{"compound": "ReB3", "space_group": "R-3m", "method": "vdW-DF3-opt2", "formation energy [eV/atom]": -0.1}
{"compound": "CaO6SrTeZn", "space_group": "Cm, monoclinic", "method": "DFT-PBEsol", "formation energy [eV/atom]": -2.1}